Computed values

We ran r2SCAN-L on the (11-20) surface of CsBrF6 (R-3m) (5.8 Å film) and found that its electron affinity is 4.05 eV. We ran DFT (r2SCAN) on the (100) surface plane of In₂GaAs₃ (No. 36) (d_slab = 8.2 Å) and found that its electron affinity is 3.80 eV. We ran DFT (PBEsol) on the (110) surface plane of Ba₂Sn₃O₈ (No. 12) (d_slab = 17.1 Å) and found that its electron affinity is 2.98 eV. We ran hybrid DFT (HSE06) on the (010) surface plane of Ag₂GeSTe₂ (No. 36) (d_slab = 7.3 Å) and found that its electron affinity is 4.27 eV. We ran DFT (r2SCAN) on the (11-20) surface of Ge2SeTe (R3m) (4.1 Å film) and found that its electron affinity is 4.03 eV. When the (001) surface plane of KICl₂ (No. 15) (d_slab = 17.3 Å) is calculated with r2SCAN+D3(BJ)-ATM+SOC, the electron affinity is 4.01 eV. We ran r2SCAN+rVV10 on a two-dimensional crystal of PbI₂ (No. 156) (2-layer slab) and found that its electron affinity is 3.72 eV. When the (010) surface plane of ordered Ga₀.₆Al₀.₄As₀.₈Sb₀.₂ (No. 8) (d_slab = 4.1 Å) is calculated with HSE12s, the electron affinity is 3.52 eV. When a two-dimensional crystal of YGaI (No. 164) (number of layers: 1) is calculated with optB88-vdW, the electron affinity is 4.06 eV. We ran HISS on the (010) surface plane of CuGeO₃ (No. 14) (d_slab = 10.1 Å) and found that its electron affinity is 4.59 eV. When the (100) surface plane of ordered PdTe₀.₅SeS₀.₅ (No. 4) (d_slab = 6.1 Å) is calculated with DFT (PBEsol), the electron affinity is 4.28 eV. When the (110) surface plane of ordered Sc₀.₅In₀.₂₅Al₀.₂₅N (No. 99) (d_slab = 8.9 Å) is calculated with r2SCAN+D3(BJ), the electron affinity is 2.66 eV. We ran HLE17 on a two-dimensional crystal of In₂Sb₄Te₉ (No. 8) (2-layer slab) (remark: doubtful) and found that its electron affinity is 5.80 eV. We ran r2SCAN+D3(BJ) on a sheet of Nb2Sn3S7Se3 (Cm) (2 layers) and found that its electron affinity is 5.58 eV. We ran DFT (PBEsol) on a film with its surfaces parallel to the (100) planes of Pb₄CdTe₅ (~8 Å thick ({322} of the parent cubic lattice), outermost Te replaced by S) and found that its electron affinity is 4.10 eV. When the (100) surface of MgHgZnS3 (Imm2) (7.9 Å film) is calculated with hybrid DFT (HSE06), the electron affinity is 3.87 eV. When a two-dimensional crystal of CdBr₂ (No. 166) (2-layer slab) is calculated with r2SCAN+D3(BJ), the electron affinity is 3.83 eV. We ran hybrid DFT (HSE06) on the (100) surface plane of Ca₄GeS₅ (No. 79) (d_slab = 8.9 Å) and found that its electron affinity is 1.49 eV. We ran vdW-DF2 on a two-dimensional crystal of ZrSnSe₄ (No. 13) (2-layer slab) and found that its electron affinity is 6.13 eV. When the (11-20) surface of CsScS2 (R3m) (13.4 Å film) is calculated with DFT (PBEsol), the electron affinity is 2.16 eV. We ran PBEsol+D3(BJ) on the (010) surface of B3PAsSb (Cm) (6.8 Å film) and found that its electron affinity is 4.67 eV. We ran hybrid DFT (HSE06) on a film with its surfaces parallel to the (100) planes of BaZnTiSe₄ (thickness ≈ 12 Å, indices referred to the ordered cell, S substituted for the outermost Se) and found that its electron affinity is 3.57 eV. When the (100) surface plane of TiSi₂C₃ (No. 44) (d_slab = 9.4 Å) is calculated with optB86b-vdW, the electron affinity is 4.02 eV. We ran HISS+SOC on the (100) surface plane of ordered PbS₀.₆Se₀.₂Te₀.₂ (No. 44) (d_slab = 8.5 Å) and found that its electron affinity is 3.85 eV. When the (010) surface plane of Bi₃SbTe₆ (No. 11) (d_slab = 8.6 Å) is calculated with HISS, the electron affinity is 3.99 eV. When a two-dimensional crystal of ZrV₂SnSe₈ (No. 5) (2-layer slab) is calculated with DFT (r2SCAN), the electron affinity is 5.67 eV. When a sheet of VSn3S3Se5 (Pm) (2 layers) is calculated with HSE06+D3(BJ) (remark: doubtful), the electron affinity is 5.74 eV. We ran DFT (r2SCAN) on the (100) surface plane of Si₂CSn (No. 42) (d_slab = 5.5 Å) and found that its electron affinity is 4.59 eV. We ran DFT (PBEsol) on the (100) surface plane of ordered Zr₀.₅Ti₀.₅GeO₄ (No. 35) (d_slab = 9.6 Å) and found that its electron affinity is 6.24 eV. When the (100) surface plane of In₂AlNAs₂ (No. 119) (d_slab = 4.0 Å) is calculated with r2SCAN+D3(BJ), the electron affinity is 4.15 eV. We ran DFT (r2SCAN) on a two-dimensional crystal of SnPt₃S₂Se₆ (remark: doubtful) and found that its electron affinity is 4.72 eV. When the (100) surface plane of Cs₂PdI₂Cl₄ (No. 139) (d_slab = 4.0 Å) is calculated with HISS, the electron affinity is 4.73 eV.